Simulation summary

Task: estimate the r²SCAN on HSE06 geometries result for an Ag_i center in alpha-aluminium oxide in R-3c, rhombohedral (charge +2, spin 1/2, about Ci symmetry, nucleus: Al with 6 O at 1.79 to 2.10 Å, 2.3 Å from the atom with the most spin, mean of 2 alike).
Answer: quadrupole coupling eQVzz/h of ²⁷Al -1.17 MHz and net spin on the atom (in its Voronoi cell) -0.005 electrons